Calculated properties

Task: estimate the TPSS result for HfPd5Zn in P4/mmm.
Answer: near-Fermi-level density of states (DOS, window half-width ≈ 0.2 eV) 0.518 states/eV per atom